Calculated properties

Crystal; Space group; Case; Method; Remark; Ratio to the clean film's ballistic conductance (along the same crystal direction)
tetragonal CuAl₂; I4/mcm; freestanding 0.57 nm thick membrane with (110) surface orientation, made, 5-layer slab, Al-terminated on both sides, outermost Al–Al interlayer spacing 1.35 Å before relaxation, ordered Cl adlayer on the top surface at 4.9 atoms/nm², transport along [11̄1̄] at 300 K; r2SCAN; not checked against measurements; 0.812
orthorhombic TiSi₂; Fddd; freestanding 1.24 nm thick membrane with (111) surface orientation, made, axes labelled so that a is shortest and c longest, 20-layer slab, both surfaces Si-terminated, cut plane 0.28 Å above the next Si layer, 4.4 Cl atoms/nm² in an ordered overlayer on the upper surface, T = 300 K, transport along [101̄]; RPBE on rescaled r2SCAN geometries; "not checked against measurements; for the clean film: partly reconstructed from the ideal cut"; 0.977